Simulation summary

Within HSE06 on r2SCAN geometries, a Zn atom (bonded to 4 O at 1.92 to 2.02 Å) in amorphous InGaZnO4 (cooled at 3 K/ps) (defect-free, quenched sample 1) (remark: such values missed their lab check; a learned potential made the glass) is found to have a ⁶⁷Zn quadrupolar coupling constant C_Q of 13.9 MHz. The reaction GeCl4 → GeCl3* + Cl* on dried a-SiO2 with strained, exposed Si sites and 1.4 free OH/nm² (1.45 nm² surface unit cell) was studied in optB88-vdW//r2SCAN+rVV10 (remark: not checked against measurements; one patch of a glass that a learned potential made; the slab has a lower form), where its E(adsorbed products) − E(separated reactants) equals -1.02 eV. Within DFT-PBEsol, the band of the twist of SiH2 bonded to C and Si (one mode per cell) at the reacting site after the step Si2H6(g) → Si2H5* + H* (at the two atoms of one dimer (bare Si and bare C)) on clean, 2×1-reconstructed (001) face of silicon (2.4 nm² supercell) (remark: the product may have lower forms) is found to have a harm. freq. of 729 1/cm. a 3-atom platinum cluster on oxygen-covered Ru(0001) (1/4 monolayer, hcp hollows, 2×2) (lowest-energy 3D or upright configuration) was studied in r2SCAN+rVV10 (remark: the slab's magnetism may be an artefact), where its d_min(Pt-Pt) in the cluster equals 2.45 angstrom, its shortest distance to a surface Ru atom equals 2.44 angstrom, its overall charge state of the cluster from Bader charge analysis equals -0.50 e, its net spin magnetization of the cluster by Hirshfeld partitioning equals 0.0 μB and its cluster–support adhesion energy, E_adh (gas-phase cluster fixed in the adsorbed geometry as reference, positive for binding) equals 8.12 eV.